formula; space group; case; theory; remark; result
MgCuAl2; Cmcm; -; BLYP; -; density of states within about 0.2 eV of the Fermi energy 0.270 states/eV per atom
WNbS4; Cm, No. 8; -; PBEsol; -; density of states within about 0.2 eV of the Fermi energy 0.450 states/eV per atom
WGe2; I4/mmm; (101) surface, 9.3 Å film; LDA; -; density of states within about 0.2 eV of the Fermi energy 0.424 states/eV per atom
Heusler VMn2Al; Fm-3m; (110) surface, 6.1 Å film; PBEsol; doubtful; "density of states within about 0.2 eV of the Fermi energy 0.967 states/eV per atom; near-E_F spin polarization -24.40 %; maximum atom-resolved spin moment 2.384 Bohr magnetons"